First-principles data

formula  space group  system  measured  method  independent-particle refractive index in the long-wavelength limit  zero-frequency birefringence at the independent-particle level
orthorhombic NdAsSe  Amm2  gap: HSE06, wavelength: 589, thickness: 500  -  r2SCAN+rVV10 with independent particles and HSE06's gap, at long wavelengths  3.64  0.546
orthorhombic Ta2O3Br3  Pmmm  gap: G0W0, wavelength: 589, thickness: 500  -  r2SCAN with independent particles and G0W0's gap, at long wavelengths  1.96  0.172
tetragonal Zn2SnS2Cl4  P-4m2  gap: HSE06, wavelength: 299, thickness: 500  -  r2SCAN+rVV10 with independent particles and HSE06's gap, at long wavelengths  1.99  0.015
chalcopyrite silver indium diselenide  -  gap: HSE06, wavelength: 1550, thickness: 500  refractive index 2.62 (chalcopyrite, at 10600 nm), size of the birefringence 0.003 (ne > no)  r2SCAN+rVV10 with independent particles and HSE06's gap, at long wavelengths  2.76  0.002
SiC  P6222  gap: HSE06, wavelength: 589, thickness: 500  SiC (6H, P63mc): refractive index 2.53 (at 2431 nm, interference); SiC (phase not stated): size of the birefringence 0.043 (visible)  r2SCAN with independent particles and HSE06's gap, at long wavelengths  3.03  0.008
monoclinic Ba(IO3)2 (barium iodate)  C2/c  gap: HSE06, wavelength: 589, thickness: 500  -  r2SCAN+rVV10 with independent particles and HSE06's gap, at long wavelengths  1.90  0.128
La2Ti4O11  P21  gap: HSE06, wavelength: 589, thickness: 500  -  r2SCAN with independent particles and HSE06's gap, at long wavelengths  2.34  0.128
monoclinic Fe2CoAs2P4  P21/c  gap: HSE06, wavelength: 248, thickness: 500  -  r2SCAN with independent particles and HSE06's gap, at long wavelengths  4.23  0.190
hexagonal Mg3Al4C4S  P63/mmc  gap: HSE06, wavelength: 633, thickness: 500  -  r2SCAN with independent particles and HSE06's gap, at long wavelengths  2.56  0.134
triclinic NaLaSn2(P2S6)2  P1  gap: HSE06, wavelength: 1550, thickness: 500  -  r2SCAN with independent particles and HSE06's gap, at long wavelengths  2.54  0.085
trigonal Nb2V4O9  P-3c1  gap: HSE06, wavelength: 589, thickness: 30  -  r2SCAN+U with independent particles and HSE06's gap, at long wavelengths  2.80  0.182
tetragonal TiNbO4  I41md  gap: HSE06, wavelength: 589, thickness: 500  -  r2SCAN+U with independent particles and HSE06's gap, at long wavelengths  2.46  0.316
perovskite cadmium titanium oxide  Pnma  gap: HSE06, wavelength: 589, thickness: 500  -  r2SCAN with independent particles and HSE06's gap, at long wavelengths  2.36  0.016
triclinic SrHgB2O5  P-1  gap: HSE06, wavelength: 589, thickness: 500  -  r2SCAN with independent particles and HSE06's gap, at long wavelengths  1.75  0.190
cubic TiRuTe  F-43m  gap: HSE06, wavelength: 1550, thickness: 500  -  r2SCAN+rVV10 with independent particles and HSE06's gap, at long wavelengths  4.01  0.000